BaCa2C3N6 (C2/m); WC (remark: doubtful: it includes the strain energy of another functional's geometry); mixing energy relative to CaCN2 and BaCN2 in the R-3m structure: 11.75 meV atom⁻¹